Simulation summary

According to rev-vdW-DF2//r²SCAN+rVV10, the removal of one surface atom as SiCl4(g) on initially bare Si0.5Ge0.5(100), with buckled dimers (p(2×2)), after adsorbing 4.9 HCl per nm² (1.23 nm² cell) (remark: not checked against measurements; a rebuilt layer, which a real surface needn't reach; an upper bound; one random arrangement of the alloy) has a removal energy (at the easiest site found, with any ligands taken from the surface) of 2.62 eV. At the r²SCAN ΔSCF on HSE06 geometries level, an Al atom (bonded to 3 O at 1.80 to 1.83 Å and 1 As at 2.41 Å; 1.3 Å into the amorphous Al2O3 from the interface) in a stack of Al2O3 film on the As-terminated GaAs(001) substrate (remark: atoms' shifts narrowly missed their lab check; one small model of the interface; the frozen core made Al's shifts 12% off in test molecules) shows a core-level Al 2p binding-energy shift (relative to the mean line inside the amorphous Al2O3) of -0.57 eV.